Li2MnSiSe4 [I-4]
functional: mBEEF
magnetization M: 0.00 μ_B/atom

MgInCoCl<sub>6</sub> [No. 149]
functional: r2SCAN
effective mass of electrons: 1.98 m0

Cr<sub>2</sub>TiVN<sub>4</sub> [No. 8]
functional: r2SCAN
remark: doubtful
electronic density of states near the Fermi level (within about 0.4 eV): 0.246 states/eV per atom
largest local magnetic moment (spin contribution): 2.454 μ_B

Co<sub>6</sub>Sn<sub>5</sub>Al [No. 65], ε<sub>biax</sub> = +3.6% in the (010) plane
functional: MACE-MPA-0 (machine-learned potential)
elastic strain energy: 11.66 meV per atom
average in-plane stress (tensile positive): 2.748 GPa

Ga2Al2NP3 [Cm], +2% biaxial strain in the (100) plane
functional: DD-RSH-CAM
calculated minimum vertical band gap: 1.241 eV

MgCd2Te3 [Cc]
functional: PBEsol
volume: 33.7 Å^3/atom

SrCu<sub>2</sub>SiTe<sub>4</sub> [No. 23]
functional: PBEsol
R at 589 nm: 39.90 %
refractive index at 589 nm: 4.011
extinction coefficient k at 589 nm: 1.259
refractive index at 193 nm: 1.269
extinction coefficient k at 193 nm: 2.167

V<sub>3</sub>CoNi<sub>3</sub>Si<sub>5</sub> [No. 160]
functional: BEEF-vdW
remark: doubtful: it includes the strain energy of another functional's geometry
E<sub>form</sub>: -0.20 eV atom⁻¹

As<sub>4</sub>Se<sub>2</sub>S<sub>3</sub> [No. 15], ε_[100] = -1.2%, uniaxial
functional: r2SCAN+D3(BJ)
remark: doubtful
harmonic mean of the directional hole effective masses: 0.462 m0

W<sub>8</sub>Pt [No. 139], at a pressure of 12 GPa
functional: optB88-vdW
electronic density of states near the Fermi level (within about 0.2 eV): 0.800 states/eV per atom

W<sub>2</sub>Ru<sub>5</sub>Ni [No. 38]
functional: PBEsol
volume: 13.5 Å^3/atom

Ba<sub>3</sub>Gd<sub>2</sub>Se<sub>6</sub> [No. 139]
functional: MACE-MPA-0 (machine-learned potential)
lowest optical-branch frequency at the BZ center (negative for an imaginary mode): -33.34 cm⁻¹